Computed values

formula; symmetry; method; remark; excess enthalpy over a mechanical mixture of R-3m GaBiTe2 and R-3m GaBiSe2 [meV/atom]
Ga3Bi3Te4Se2; #2; DFT-HSE06; doubtful: it includes the strain energy of another functional's geometry; 8.082